Simulation summary

At the DFT (PBE) level, tetragonal Nb3Zr3C2N4 (space group #99) (under biaxial strain of +3% in the (001) plane, other dimensions fixed) (remark: doubtful) shows a total energy per atom referenced to zero strain of 41.03 meV/atom.

At the HSE06@PBE level, a nanosheet of Bi3SbS6 shows a calculated lowest direct bandgap of 1.730 eV.